Calculated properties

## Bi2YO4Cl (P4/mmm)
HSE06 results
calculated Eg^dir: 2.79 eV

## IrRhS3 (R-3)
r2SCAN results
calculated Eg^dir: 1.09 eV

## double perovskite MgPb2TeO6 (R-3)
HSE06 results
calculated Eg^dir: 4.35 eV
calculated Eg (with SOC): 3.96 eV
density ρ: 8.64 g/cm3
energy relative to the most stable decomposition products: 21 meV atom⁻¹

## cinnabar-type HgSe (P3221)
HSE06 results
calculated Eg^dir: 1.49 eV
calculated Eg (with SOC): 1.40 eV
experiment: HgSe (F-43m): band gap = 0.0 eV (zero-gap material)

## WNa2O4 (C2/c)
HSE06 results
calculated Eg^dir: 5.55 eV

## Ti2CaSrO6 (Pmn21)
r2SCAN+rVV10 results
calculated Eg^dir: 2.69 eV

## Ge2As2Te (Cc)
HSE06 results
calculated Eg^dir: 0.86 eV

## InCdLiO3 (Imm2)
HSE06 results
calculated Eg^dir: 2.96 eV